Calculated properties

tetragonal LaSc<sub>26</sub>Bi<sub>13</sub> in P4mm, #99, partner: MgO(001)
functional: r²SCAN
W<sub>ad</sub> on MgO(001) (r2SCAN): 1.69 J/m^2
W<sub>adh</sub>/(2γ_film) on MgO(001) calculated with r²SCAN: 1.23

P6/mmm NdGa2(10-12) on F-43m GaSb(100)
functional: r2SCAN+rVV10 with HSE06 band edges
remark: this method failed a lab check: a barrier's change between two metals on one substrate; 4f levels left out
electron injection barrier: 0.241 eV
hole injection barrier: 0.373 eV